First-principles data

| Compound | Symmetry | Case | Theory | Remark | Result |
|---|---|---|---|---|---|
| bcc Fe | Im-3m | Li substituting for Fe, 12.5% Li | DFT (PBE) | doubtful: the average over energy may be far from the value at the Fermi level itself, and can even change the other way | electronic DOS in a window of about ±0.4 eV centered on the Fermi energy 0.837 states/eV per atom; spin polarisation in the vicinity of the Fermi level 6.83 % |
| PtAu3 | C2/m, monoclinic | (0 1 0) face, t_film = 5.7 Å | DFT (PBEsol) | - | E_vac − E_F 5.24 eV |
| kesterite-type Cu2ZnGeTe4 | - | neutral Ge(Zn) center, (001)-oriented, in-plane biaxial strain of +0.8%, supercell size 40 atoms | r2SCAN meta-GGA | doubtful: the moment doesn't fit the electron count, so bands are partly filled on this k-mesh | M_tot per cell 0.877 Bohr magnetons; largest on-site spin moment 0.080 Bohr magnetons |
| NiAgCu2 | P-3m1, trigonal | (10-10) face, t_film = 9.2 Å | MACE-MPA-0 (machine-learned potential) | - | surface formation energy 0.91 J/m² |